DFT results

rVV10 run on 1T-NbTe2 in P-3m1, Sn substituting for Te, 5.56% Sn (remark: doubtful: the cells may differ in a second way, such as a distortion that only some of them made, so their differences needn't come from the stated change) finished: electronic density of states near the Fermi level (within about 0.4 eV) = 0.541 states/eV per atom